MS0 gives tetragonal Sb4Sc2Zn (P-4m2, tetragonal) a density of states within about 0.2 eV of the Fermi level of 0.311 states/eV per atom.

HSE06 gives KBa2BiO5 (Immm) (remark: doubtful) a hole mass (harmonic mean over directions) of 1.843 m_e.

r2SCAN+SOC gives tetragonal Al3LaMg4 (P4/mmm, tetragonal) (lattice fixed to that of Mg4LaGa3) a computed band gap of 0.00 eV.

RPA@r2SCAN gives orthorhombic MnV (Imma, orthorhombic) an energy of formation of -0.20 eV per atom.